Simulation summary

We ran DFT-r2SCAN on a Zn atom (bonded to 5 O; 3.98 Å from the defect) at an O vacancy with one H 2.2 Å away (charge -1; as H on metal; the missing O was bonded to 1 In and 3 Zn; the metals nearest to the vacant site are Zn at 1.6 Å, In at 1.9 Å, Zn at 2.1 Å, Zn at 2.2 Å and Zn at 3.2 Å) in amorphous In-Zn-O with In:Zn = 1:3 (remark: not checked against measurements; a learned potential made the glass; the structure isn't a minimum in HSE06; it may ionize in a larger cell; metals trap two of the electrons, and in HSE06 such forms are almost never as stable as charge +1; without the cell's charged background, about 0.2 eV higher per unit of positive charge; with the core hole its sign may differ) and found that its Zn 1s XPS binding energy shift (initial-state approximation) referenced to the mean of all Zn sites in the defect-free film is -0.09 eV and its initial-state ΔBE(Zn 1s) vs. the same atom without the defect is -0.12 eV. When a freestanding ZrO2 membrane with (001) faces and 2 cation layers, derived from the polar oIII polymorph (Pca2_1) (top and bottom surfaces each with 2 adsorbed H2O per 27 Å² cell, polar direction c) is calculated with PBEsol on r²SCAN+rVV10 geometries (remark: not checked against measurements), the E_rel of the parent crystal (reference: bulk monoclinic P21/c) is 52.3 meV per cation. We ran HISS on B at an interstitial site in diamond (C) (total spin moment of 0 μB in the +1 charge state and 1 μB in the 0 charge state, with a metastable structure in the +1 charge state) and found that its mass-weighted displacement ΔQ between charge states +1 and 0 is 0.45 amu^½ Å and its largest atomic displacement between the +1 and 0 charge states is 0.08 Å. When the solute element Co at the (111)-oriented free surface of Ir in Fm-3m (unreconstructed stepped (332) surface, 12.5 Å wide terraces, close-packed B steps with triangular microfacets, one first-layer Ir at the step bottom replaced by Co every 8.1 Å along the step) is calculated with DFT-PBEsol, the local magnetic moment on Co is 1.3 Bohr magnetons. When an O atom (in CHO2; bonded to C, and to 2 Y of the surface) of reacted HCOOH (split into CHO2 (on Y) and H (on O)) on clean bixbyite Y2O3(111) surface (surface coverage 0.52 nm⁻²) is calculated with r²SCAN ΔSCF on r²SCAN+rVV10 geometries (remark: its lab check passed, but had no case like this; other products may be lower), the BE(O 1s) relative to E_vac of the surface prior to adsorption (single-line experimental calibration) is 537.06 eV, the O 1s BE shift from the substrate signal is 3.25 eV, the ΔBE_initial(O 1s) vs. substrate peak is 1.93 eV and the final-state term of ΔE_B(O 1s) relative to the substrate peak is 1.32 eV. When the aqueous oxidation of the Ge-H bond of Ge(SiH3)3-H (a cluster model of SiGe) by H2O2 with HF (3 further explicit waters, etchant at 1 mol/L, its parts already together, one-step oxidation) is calculated with r²SCAN-D4/SMD//B3LYP-D4 (remark: this method missed its lab check; B3LYP-D4 and ωB97M-V disagree, so the saddle may be misplaced; ωB97M-V's barriers for Ge and SiGe are far above those from measured etch rates), the overall free-energy barrier ΔG‡ (25 °C, largest climb from the reactants or any earlier minimum) is 78.7 kJ/mol and the log10 of the Eyring rate constant per bond (s⁻¹) at 25 °C and 1 M preassociated etchant is -1.0. We ran DD-PBE0 on HSE06 geometries on Li on Al's site next to Sc on Al's site in wurtzite AlN in P63mc (charge +1, spin 3/2, about Cs symmetry, nucleus: Al with 4 N at 1.87 to 1.89 Å, 5.1 Å from the atom with the most spin, mean of 2 alike) (remark: the isotropic part lacks core polarization) and found that its ²⁷Al Fermi contact coupling A_iso is -9.10 MHz and its ²⁷Al anisotropic hyperfine constant b (A∥ = a + 2b) is 0.34 MHz. We ran rev-vdW-DF2 on a parallel bilayer of GaSe-type AlS in AbbA BccB stacking (registry given bottom first, anions in caps) (remark: not checked against measurements) and found that its computed E_gap is 1.8 eV. When interstitial H near the interface of HfO2 on Ge(001) (5.3 Å into the Ge from interface 2, the lower (001) face of Ge against HfO2, bonded to 2 Ge at charge +1, bonded to 1 Ge at charge -1, Fermi level at the VBM of Ge, against H2 molecules) is calculated with DFT-r2SCAN (remark: one site in one model; its depth differs with its charge; not checked against measurements), the E_f (q = +1) is 1.31 eV. We ran r²SCAN + harmonic transition-state theory on B migration by the interstitial mechanism in WC in P-6m2 (on the way B takes a site of C and pushes that atom out, in the slowest direction, along [001]) (remark: not checked against measurements; a lower path may have been missed) and found that its log10 diffusivity (m²/s, T = 100 °C) is -79.3, its log10 diffusivity (m²/s, T = 400 °C) is -46.5, its log10 diffusivity (m²/s, T = 800 °C) is -31.3, its activation energy for diffusion from the Arrhenius slope at 400 °C is 5.44 eV and its base-10 logarithm of the Arrhenius prefactor for diffusion in m²/s at 400 °C is -5.8. We ran DFT-r2SCAN on interstitial O transport along the Σ5 (210)[001] symmetric tilt grain boundary of CsCl-prototype RuAl (remark: not checked against measurements) and found that its energy of the defect at the boundary minus that of the same defect in bulk RuAl is -0.73 eV. When the OH⁻/N(CH3)4⁺ etching of the Ge-H bond of the GeH2(GeH3)-H cluster (model for Ge) in water (direct mechanism with no adduct intermediate, 3 additional explicit waters, preformed etchant complex at 1 mol/L) is calculated with r²SCAN-D4/SMD//B3LYP-D4 (remark: this method missed its lab check), the Gibbs free energy of association of the separated reactants into the reactant complex at 25 °C is 26.9 kJ/mol, the relative free energy of the post-cleavage intermediate carrying a new group on its center (25 °C, sum of isolated reactants set to zero) is 105.5 kJ/mol and the Gibbs free energy of the product complex relative to the separated reactants at 25 °C is 10.6 kJ/mol. When Si-site Ir in quartz (O2Si) in P3221 (charge -2, spin 1/2, about C1 symmetry, nucleus: Ir with 4 O at 1.98 to 2.05 Å, part of the defect and with the most spin) is calculated with PBEsol on HSE06 geometries, the Voronoi spin population of the atom is 0.741 electrons. We ran ωB97M-V//r²SCAN+rVV10 on the etch step (*Si)2(*SiH)Si(OH) + HBr(g) → (*Si)2(*SiH)SiBr + H2O(g) (HBr replacing OH) on Si(100)-(2×1), with one OH and one H on each dimer, and every OH on the same side of the row (1.18 nm² cell) (remark: r2SCAN+rVV10 missed its lab check on barriers; a higher saddle may lie on the way; the saddle covers only a later part of the step; the surface is metastable, as it has a lower form) and found that its intrinsic activation energy (relative to the adsorbed reactant) is 0.46 eV. We ran PBEsol on r²SCAN geometries on the recoil ejection of S from the surface of bare zinc-blende ZnS(110) (S knocked outward at 0° to the surface normal, starting 2.05 Å below the highest atom, 4 S-Zn bonds to the substrate, 1.22 nm² supercell at 0 K) (remark: not checked against measurements) and found that its ΔE for removal of neutral S to infinity (all atoms frozen) is 7.47 eV. We ran HISS on C on Si's site near the interface of SiO2 on Si(001) (model 3) (3.6 Å from interface 1 on the Si side) (remark: one site in one model; shallow levels aren't counted) and found that its thermodynamically stable charge state across the entire band gap of Si is 0.00 e. When Al-site Mn in ordered Sc0.125Al0.875N in Cm (atomically ordered alloy, substitution at the 2a Wyckoff site, 4 neighbouring N atoms, average site–N distance 1.91 Å) is calculated with DD-RSH-CAM (remark: this method missed its lab check), the lower limit of the stable charge states is -1 e. We ran PBEsol ΔSCF on r²SCAN+rVV10 geometries on a Cl atom (bonded to 3 W of the surface; one of 3 alike) of reacted NbCl5 (split into Cl2Nb (on W) and 3 × Cl (on W)) on bare W(110) (coverage 0.88 per nm²) (remark: its lab check passed, but had no case like this; other products may be lower) and found that its Cl 2p3/2 core-level binding energy relative to E_F (calibrated against one experimental peak) is 199.54 eV. When Y on La's site next to interstitial O in hexagonal La2O3 in P-3m1 (charge -1, spin 1/2, about Cs symmetry, nucleus: O with 4 La at 2.28 to 2.44 Å and 1 O at 2.51 Å, 2.51 Å from the atom with the most spin) is calculated with DFT-HSE06 (remark: this charge is never the stable one), the ¹⁷O principal hyperfine coupling constant (smallest in magnitude) is -1.82 MHz, the ¹⁷O HFC principal value A_ii (second largest in magnitude) is -1.92 MHz, the principal component of A(¹⁷O) with the largest absolute value is -14.7 MHz and the core contribution to the ¹⁷O Fermi contact term is 3.51 MHz. When a lattice O atom given an initial recoil energy in GaInO4Zn (layered, Ga/Zn-ordered structure, axes b < a < c, bonded to 2 Ga and 2 Zn, 182-atom cell at 0 K, kicked about 3° off [-100], 58° from pointing at a bonded neighbour, on a line that passes 0.5 Å from the Ga atom 3.9 Å ahead, one trajectory after a recoil of 24.8 eV) is calculated with r²SCAN molecular dynamics (remark: may be off, as a trajectory didn't conserve energy well), the kinetic energy of the primary knock-on atom at 2.6 fs is 23.40 eV, the kinetic energy of the primary knock-on atom at 3.91 fs is 22.42 eV, the kinetic energy of the primary knock-on atom at 5.92 fs is 21.11 eV, the kinetic energy of the primary knock-on atom at 8.7 fs is 19.86 eV, the kinetic energy of the primary knock-on atom at 12.31 fs is 17.42 eV and the kinetic energy of the primary knock-on atom at 18.63 fs is 5.15 eV. When one N2 molecule in Si44O66 model of amorphous SiOₓ with x = 1.5 (most stable location in one simulation box, center-to-nearest-atom distance in undisturbed glass: 3.02 Å, shortest contact: N···O 2.94 Å) is calculated with rev-vdW-DF2 on r²SCAN+rVV10 geometries (remark: not checked against measurements; the glass is a bond-switching model), the insertion energy (from the gas phase, negative when bound) is -0.19 eV. When an unsupported (0001)-oriented slab of 6 cation layers from the P-3m1 hexagonal polymorph of La2O3 (2×2 periodicity, unpassivated, Lu substituted for La at 1 per 53 Å² cell in cation layer 2 from the surface, orientation indexed to a = 3.9 Å, b = 3.9 Å, c = 6.1 Å) is calculated with r²SCAN+rVV10 (remark: not checked against measurements; the k-mesh can miss a band edge; 4f levels left out), the ionisation energy at the face closer to the dopants is 5.55 eV, the ionization energy (IE) on the side opposite the dopants is 5.49 eV, the EA (surface nearest the dopants) is 1.41 eV, the electron affinity of the far surface is 1.36 eV and the computed E_gap (counting any surface states) is 4.1 eV. When (001)-oriented polar orthorhombic Hf0.5Zr0.5O2 (space group Pca2_1) between short-circuited titanium-terminated TiN(111) electrodes (8 cation planes thick, ordered alloy, rock-salt TiN strained to fit the film, abrupt single-domain model, polarization counted from cubic fluorite, with W in place of the metal of the electrode's first plane at its top interface, polarized away from the top interface, planes counted from the interface that the polarization points away from) is calculated with r²SCAN+rVV10 (remark: not checked against measurements; the film became distorted at an interface), the Bader charge averaged over the cations in cation plane 1 is 2.35 e, the Bader charge averaged over the cations in cation plane 2 is 2.67 e, the Bader charge averaged over the cations in cation plane 3 is 2.67 e, the Bader charge averaged over the cations in cation plane 4 is 2.67 e, the Bader charge averaged over the cations in cation plane 5 is 2.67 e and the Bader charge averaged over the cations in cation plane 6 is 2.64 e. When the reaction NH3 → NH2* + H* (dissociative adsorption) on clean Re(0001) (1.05 nm² supercell) is calculated with r²SCAN+rVV10 (remark: not checked against measurements), the E_ads before reaction (negative = bound) is -1.23 eV, the product energy referenced to the separated reactants is -1.67 eV and the reaction energy at the most stable site found, from separated reactants to product is -1.72 eV. When K on Cu's site in amorphous Cu50Zr50 (mean over sites) is calculated with DFT-r2SCAN (remark: not checked against measurements; a learned potential made the glass; some hops differ from the host atom's; only 1 site gave a value; sites were chosen for an easy hop of the host's atom), the E_bind to an adjacent Cu vacancy (> 0 for attraction) is 0.15 eV. We ran DFT-r2SCAN on Pd substituting for Cu at the Σ5 (310)[001] symmetric tilt grain boundary in θ-CuAl2 (one solute atom per 0.91 nm²) (remark: not checked against measurements) and found that its change in ideal work of separation per segregant atom, Rice-Wang thermodynamic model, segregant at its most favourable site on either fracture surface (negative if embrittling) is 0.10 eV, its change in work of separation per unit area (solute at its most stable site on either fracture surface) is 0.02 J m⁻² and its surface segregation energy from a substitutional site in bulk CuAl2, solute at its most stable site on either fracture surface (negative if bound) is 0.04 eV. We ran DFT-r2SCAN on interstitial H near the interface of monoclinic HfO2(001) on amorphous SiO2 (0.2 Å into the amorphous SiO2 from interface 2, bonded to 1 O at charge +2, bonded to 1 Hf + 1 Si at charge -1) (remark: one site in one model; one charge is only metastable; the same calculation in HSE06 missed its lab check) and found that its defect level (+2/+1) measured from the valence band edge of monoclinic HfO2 is -0.99 eV. We ran PBEsol on rescaled r²SCAN geometries on an unsupported 1.19-nm-thick nanosheet with (001) faces, made of Mo2N in I41/amd (18 atomic layers, T = 300 K, current along the more conductive in-plane <100> axis) (remark: not checked against measurements) and found that its width-normalized ballistic conductance is 10.6 G₀/nm, its ballistic conductance per unit area is 0.698 ×10¹⁵ S/m², its conductance per unit cross section relative to bulk in the ballistic limit is 0.731 and its σ/σ_bulk in the constant relaxation time approximation with τ = τ_bulk is 0.756. We ran r²SCAN+rVV10 on the reaction C=C + HBr → C(Br)-CH of one molecule with one C=C bond in a-C:H (36 at.% H, C96H54) (at one 1.34 Å bond picked as typical, with the attacked C bonded to 1 H and 2 C, and the double bond's other C to 3 C at angles of 113° and 127° to the bond) (remark: this method missed its lab check on reaction energies; the glass is a bond-switching model) and found that its net reaction energy E_rxn (reference: molecule in vacuum and empty glass matrix, negative values favorable) is 0.51 eV. When the reaction NiCp(NO)* + H* → Ni(NO)* + CpH* on Al-terminated NiAl(100) is calculated with optB88-vdW//rev-vdW-DF2 (remark: this method puts whole depositions too far uphill; an adsorbate's ring lies on the surface, and has nearly left its metal), the ΔE_rxn (species adsorbed separately) is -0.14 eV. We ran r²SCAN+rVV10 on the band of the bend of GaH bonded to three N (mixed with the antisymmetric Ga-N stretch of NH bonded to three Ga; skeletal bend at NH bonded to three Ga; one mode per cell) at the reacting site before the step H* + H* → H2(g) (at two bonded surface atoms (Ga-H and N-H)) on otherwise clean GaN(10-10) (1.3 nm² cell) and found that its ω_harm is 643 cm^-1. We ran PBEsol with spin–orbit coupling + Landauer transport on the fcc Au Σ13(510)/[001] STGB (remark: the same calculation in r2SCAN missed its lab check) and found that its AR is 0.206 fΩ m², its mean electron reflectivity is 15.3 % and its Landauer G/A is 0.7443 ×10¹⁵ S/m².